Calculated properties

Crystal; Space group; Case; Theory; Remark; Result
SrO-terminated, hydroxylated and reconstructed tetragonal SrTiO3(001) surface with two-Sr-bridging OH and lattice OH, after exchanging 5.0 OH per nm² for F; -; reaction OH(surface) + HF(g) → F(surface) + H2O(g), 1.21 nm^2 surface supercell; rev-vdW-DF2//r²SCAN+rVV10; not checked against measurements; "integral reaction energy at this coverage, averaged from zero coverage -0.64 eV; coverage-averaged reaction energy, 3.3 nm⁻² → this coverage -0.44 eV"
the gas-phase dissociative ionization e⁻ + P(SMe)3 → P(SMe)2 + SMe⁺ (rearranged) + 2 e⁻; -; -; PBE0-D3(BJ)//ωB97X-D3(BJ); not checked against measurements; thermochemical reaction threshold ΔE(0 K) 10.58 eV
excess carbon atom in a-Ru37Ta37N26; -; over-barrier hopping only, averaged over simulation cells; RPBE + harmonic transition-state theory on rescaled r²SCAN geometries and vibrations; "not checked against measurements; an unconverged hop may be higher; a cell of the glass isn't fully settled; the settled glass's own saddles weren't calculated, which makes the barrier unsure; for H in metallic glasses such barriers are mostly above the measured ones; a learned potential made the glass; may be off by several orders of magnitude"; "base-10 logarithm of the diffusivity in m²/s at 25 °C -38.8; base-10 logarithm of the diffusivity in m²/s at 100 °C -32.3; base-10 logarithm of the diffusivity in m²/s at 400 °C -20.7"
bromellite (beryllia); -; fluorine substitutional on oxygen (F_O), charge +1, atom: Be with 3 O at 1.59 to 1.60 Å and 1 F at 1.80 Å, 1.8 Å from the defect; r²SCAN ΔSCF; "such values missed their lab check, which had only other elements; functionals differ on Be's initial-state shifts"; "initial-state Be 1s binding-energy shift with respect to the pristine crystal 1.17 eV; final-state relaxation contribution to the Be 1s BE shift from the perfect-lattice value 0.19 eV"
vitreous LaAlO3; -; reaction La-O + CH3OH → La-OCH3 + H-O of one molecule with one La-O bond, single typical site, bond length 2.68 Å, first shell of target La: 6 O, of leaving O: 1 Al and 3 La, angles to the bond at O: 92°, 100°, 141°; PBE0-D3(BJ) on r²SCAN+rVV10 geometries; "a learned potential made the glass; the attacked bond doesn't fully break"; "calculated Γ-point band gap of the cell at the transition state 5.79 eV; calculated cell bandgap at the Γ point after the reaction 5.80 eV"
protolytic ligand substitution of Al(CH3)2Cl(g) with CH3C(O)OH(g) that produces Al(CH3C(O)O)(CH3)2(g) and releases HCl(g); -; -; PW6B95-D3(BJ)//ωB97X-D3(BJ); -; heat of reaction ΔH at 298 K -47.8 kJ/mol
OsAl; Pm-3m, no. 221; copper diffusion via vacancies, Al-site substitutional–vacancy pair, vacancy also on the Al site; PBEsol on r²SCAN geometries; "not checked against measurements; an upper bound; a lower path may be missing; activation energies built on it missed their lab check"; "activation energy for migration in three dimensions 3.30 eV; peak energy of the highest impurity–vacancy exchange step, measured from the most strongly bound impurity–vacancy pair 1.30 eV"
MgO; Fm-3m; F on O's site next to interstitial H, charge +1, spin 1/2, about C3v symmetry, nucleus: Mg with 6 O at 2.08 to 2.12 Å, 3.59 Å from the atom with the most spin, mean of 6 alike; DD-PBE0 on HSE06 geometries; this charge is never the stable one; "²⁵Mg nuclear quadrupole coupling constant 0.67 MHz; N↑ − N↓ in the atom's Voronoi cell 0.002 electrons"
monoclinic HfO2; P21/c; Lu on Hf's site next to Ta on Hf's site, charge -1, spin 1/2, about C1 symmetry, nucleus: Hf with 7 O at 2.01 to 2.27 Å, 3.39 Å from the atom with the most spin; hybrid DFT (HSE06); -; "N↑ − N↓ in the atom's Voronoi cell 0.010 electrons; d-projected spin magnetization within the atom's PAW sphere 0.009 electrons"
the gas-phase dissociative electron attachment e⁻ + SiCl3(iPr-amd) → SiCl3 + iPr-amd⁻; -; iPr-amd: N,N'-diisopropylacetamidinato; ωB97M-V//ωB97X-D3(BJ); not checked against measurements; thermochemical reaction threshold ΔE(0 K) 2.47 eV
MoN (molybdenum mononitride); Pnma, no. 62; P at a vacancy trap on the N sublattice, 6 Mo and 6 N around the P atom, energy to form the vacancy counted, P2 gas as the P source, removed N placed in a pure N reservoir; DFT (r2SCAN); "not checked against measurements; the defect's cell may have distorted, which slightly raises its energy"; "solution energy E_sol excluding zero-point energy 1.34 eV; zero-point-corrected energy of solution ΔE_sol 1.40 eV"
rhodium (111) surface, bare before adsorption, with 1.3 × 10¹⁴ S atoms/cm² adsorbed; -; reaction 1/2 S2(g) → S(surface), 0.75 nm^2 surface supercell; r²SCAN+rVV10; "this method missed its lab check; r2SCAN+rVV10's magnetism here may be an artefact"; integral reaction energy at this coverage, averaged from zero coverage -3.33 eV